{"formula": "calcium nitride (Ca₂N)", "case": "film, in (112̄0) orientation,, slab thickness of about 9 Å", "xc": "DFT-PBEsol", "work function [eV]": 2.4}
{"formula": "indium aluminum sulfide (InAlS₃)", "sg": "P6₃/mmc", "xc": "DFT (LDA)", "theoretical smallest direct gap [eV]": 1.230}
{"formula": "Fe4Co", "sg": "C2/c", "case": "(001) surface, 6.6 Å film", "xc": "DFT-r2SCAN", "remark": "doubtful", "work function [eV]": 4.5}
{"formula": "ordered Sn₀.₂Si₀.₈C", "sg": "P3m1", "case": "point defect Sc_Sn, on 1 of 4 sublattice sites", "xc": "DFT (LDA)", "remark": "doubtful: it includes the strain energy of another functional's geometry", "substitution energy [eV]": -1.1}
{"formula": "Al", "sg": "Fm-3m", "case": "(001) surface, 10.0 Å film", "xc": "DFT-PBE", "work function [eV]": 4.3, "experiment": "work function = 4.41 eV (fcc, (001) face)"}
{"formula": "ordered Zr₀.₅Hf₀.₂₅Ti₀.₂₅O₂", "sg": "Immm", "xc": "MACE-MPA-0 (machine-learned potential)", "formation energy [eV/atom]": -3.4}
{"formula": "WMoGe2Si2", "sg": "Amm2", "xc": "PBE+rVV10L", "remark": "doubtful: it includes the strain energy of another functional's geometry", "formation energy [eV/atom]": -0.2}
{"formula": "PbTaSi₂C₂Ge₂", "sg": "P2", "xc": "SCAN", "remark": "doubtful: it includes the strain energy of another functional's geometry", "energy of mixing from PbSi3C2Ge2 and PbTa3C2Ge2 in the Cmm2 structure [meV/atom]": 17.30}
{"formula": "Zr3Ti4N7", "sg": "Immm", "case": "Sn substituting for Ti (site 2 of 2), 25% Sn", "xc": "DFT-PBEsol", "density of states within about 0.4 eV of the Fermi level [states/eV per atom]": 0.376}
{"formula": "trigonal Te", "sg": "P3121", "case": "(0001) surface, 6.0 Å film", "xc": "DFT-PBE", "surface energy [J/m2]": 0.2}
{"formula": "intermetallic Cu₆GaSn", "sg": "P6̄m2", "case": "point defect Zn_Ga, on 1 of 6 sublattice sites", "xc": "DFT-r2SCAN", "lattice constant a [Å]": 5.331, "lattice constant c [Å]": 4.252, "mean distance from the doped site to its 12 nearest neighbours [Å]": 2.645, "change in volume per atom [%]": -0.199}
{"formula": "TaNBr", "sg": "P3m1", "xc": "SevenNet-l3i5 (machine-learned potential)", "remark": "doubtful: it includes the strain energy of another functional's geometry", "formation energy [eV/atom]": -0.6}